Simulation summary

With transition-state theory on r2SCAN+rVV10, we obtain for the reaction [C4H12NSi]* + Mo(cht)(CO)3 → [C4H12NSi]Mo(cht)(CO)2* + CO (Mo(cht)(CO)3 = tricarbonyl(cycloheptatriene)molybdenum) at a full inhibitor layer of bis(dimethylamino)dimethylsilane (bound by SiMe2(NMe2)2 + H* → SiC4H12N* + C2H7N; 2.1 per nm²) on amorphous SiO₂ with 4.1×10¹⁴ OH/cm² (1.45 nm² supercell, gas pressure 10 Pa) (remark: not checked against measurements; from a constrained structure, not a true saddle; one patch of a glass that a learned potential made; the reference layer relaxed to a lower form; the slab has a lower form; with estimated vibrations) a log10 of the net rate per site in s⁻¹ at 150 °C, for this reaction in the absence of competing ones of -10.3, a log10 of the net rate per site in s⁻¹ at 250 °C, for this reaction in the absence of competing ones of -8.6 and a log10 of the net rate per site in s⁻¹ at 350 °C, for this reaction in the absence of competing ones of -7.4.
Calculations on the reaction Mo(CO)6 → Mo(CO)5* + CO at a full inhibitor layer of butanal (bound by butanal → C4H8O*; 0.9 per nm²) on a-Si₃N₄ slab terminated by NH₂ (4.3 nm⁻²) and NH (4.3 nm⁻²) (1.16 nm² supercell, gas pressure 10 Pa) with transition-state theory on HSE06-D3(BJ)//r2SCAN+rVV10 (remark: not checked against measurements; its edge-sharing tetrahedra may be unusually reactive; one patch of a glass that a learned potential made; the slab has a lower form; with estimated vibrations) yield a log10 of the net rate per site in s⁻¹ at 150 °C, for this reaction in the absence of competing ones of -7.3, a log10 of the net rate per site in s⁻¹ at 250 °C, for this reaction in the absence of competing ones of -6.0 and a log10 of the net rate per site in s⁻¹ at 350 °C, for this reaction in the absence of competing ones of -5.1.